Computed values

a bilayer of ZrSSe (Se-Zr-S from the bottom) on ZrSe2 midway between AbC AcB and AbC BaC stacking, sites lettered from the bottom, anions in capitals, strained to a common lattice by optB86b-vdW (remark: not checked against measurements) → electrostatic potential step (vacuum above minus below) 45.9 mV
bilayer of GaSe-type In2SSe (S-In-In-Se from the bottom) in AbbA AccA stacking, site letters run upward through the stack, cations lowercase and anions uppercase by rev-vdW-DF2 (remark: not checked against measurements) → electrostatic potential step (vacuum above minus below) 468.5 mV
a bilayer of PtSSe (Se-Pt-S from the bottom) on ZrS2 in AbC BcA stacking, sites lettered from the bottom, anions in capitals, strained to a common lattice by HSE06-D3(BJ) on r²SCAN+rVV10 geometries (remark: not checked against measurements) → electrostatic potential step (vacuum above minus below) -734.6 mV
HfSSe on HfSe₂ with the Se plane at the interface (Se-Hf-S upward), midway between AbC AcB and AbC BaC stacking, stacking written from the bottom layer up, anion sites capitalized, lattice mismatch fully accommodated by strain by optB86b-vdW (remark: not checked against measurements) → electrostatic potential step (vacuum above minus below) 29.6 mV